{"compound": "O interstitial near the amorphous Al2O3/amorphous SiO2 interface", "system": "d = 2.0 Å from interface 1 into a-Al2O3, bonding: 3 Al (q = +2), 4 Al (q = -2)", "method": "HSE", "remark": "one site in one model; includes a wider rearrangement of the stack; the defect moves or rebonds away from this site; not converged with the cell's size; an unsure charge correction; this method missed its lab check", "transition level above valence band of amorphous Al2O3 (+1/-2) [eV]": 1.24, "transition level below conduction band of amorphous Al2O3 (+1/-2) [eV]": 4.20, "transition level above valence band of amorphous SiO2 (+1/-2) [eV]": 1.76, "transition level below conduction band of amorphous SiO2 (+1/-2) [eV]": 5.71}